DFT results

Within r2SCAN meta-GGA, ZrP2 (space group Pnma) is found to have a heat of formation of -1.08 eV atom⁻¹.
orthorhombic BiSbSe3 (space group Pnma, No. 62) was studied in r2SCAN+rVV10, where its heat of formation equals -0.35 eV atom⁻¹.
ZnVO3 (space group P-1) was studied in r2SCAN meta-GGA, where its heat of formation equals -2.22 eV atom⁻¹.
cubic perovskite strontium metagermanate was studied in r2SCAN meta-GGA, where its heat of formation equals -2.44 eV atom⁻¹.
triclinic CoSb2S2O4F12 (space group P-1, No. 2) was studied in r2SCAN+U+rVV10, where its heat of formation equals -2.08 eV atom⁻¹.
Within r2SCAN meta-GGA, a chemically disordered alloy of Ta2Ni0.25Si0.75 (space group I4/mcm, No. 140) is found to have a heat of formation of -0.56 eV atom⁻¹.
Within r2SCAN+rVV10, a random alloy of ZnTe0.489Se0.511 (space group F-43m) is found to have a heat of formation of -0.67 eV atom⁻¹.
A random alloy of Ta0.75Nb2.25Sn (space group Pm-3n) was studied in r2SCAN meta-GGA, where its heat of formation equals -0.19 eV atom⁻¹.
Within r2SCAN meta-GGA, a chemically disordered alloy of Cr0.25Ti0.75Rh3 (space group Pm-3m, No. 221) is found to have a heat of formation of -0.54 eV atom⁻¹.
Within r2SCAN meta-GGA, a random alloy of Nb3Te0.75Sn0.25 (space group Pm-3n) is found to have a heat of formation of -0.26 eV atom⁻¹.
Within r2SCAN meta-GGA, a chemically disordered alloy of Tc0.267Si0.733C (space group F-43m, No. 216) is found to have a heat of formation of 0.10 eV atom⁻¹.
Ag3O4 (space group P21/c) was studied in r2SCAN meta-GGA, where its heat of formation equals -0.09 eV atom⁻¹.